* rhombohedral Sr3W2O9 [#167]: r2SCAN meta-GGA (remark: elastically unstable) density 6.89 g/cc
* monoclinic SrBiAlS4 [#11]: r²SCAN+rVV10 density 4.42 g/cc